Calculated properties

## Ti2ZnGe3 in Amm2
r2SCAN results
calculated band gap: 0.00 eV

## ZnMg5O6 in R32, +1% biaxial strain in the (0001) plane, other dimensions held
HSE06 results
calculated band gap: 4.28 eV

## Sn2CaS3 in P-3m1
HSE06 results
calculated band gap: 0.90 eV

## InGa2Rh in I-4m2
HSE06 results
calculated band gap: 0.00 eV

## YGeBi in Cmcm
HSEsol results
calculated band gap: 0.00 eV

## Sn3NiBa in I4mm, on the lattice of SrNiSn3
r²SCAN+SOC results
calculated band gap: 0.00 eV

## TiCu2Al in Fm-3m, -0.8% biaxial strain in the (001) plane
MS0 results
calculated band gap: 0.00 eV

## OsRbCsO2F4 in Cm, +1.5% biaxial strain in the (001) plane
MS2 results
calculated band gap: 1.67 eV

## MnMgTeO6 in P312
HSE06 results
remark: not the ground state
calculated band gap: 3.98 eV

## Sr4N2HI in R-3m
HSE06 results
calculated band gap: 2.90 eV

## Zn2PdZr3 in P4mm
HSE06 results
calculated band gap: 0.00 eV

## Al6PAs5 in P-4m2
r²SCAN+rVV10 results
calculated band gap: 1.67 eV

## Nb4S3Se5 in P3m1
HISS results
calculated band gap: 0.00 eV

## AlInAg2Pt2Ti2 in P-4m2
PBEsol results
calculated band gap: 0.00 eV

## Rh4Ti2SiGe in Cmmm, +1.5% biaxial strain in the (001) plane
HISS results
calculated band gap: 0.00 eV

## Al3InPSb3 in R3m
HSE06 results
calculated band gap: 1.19 eV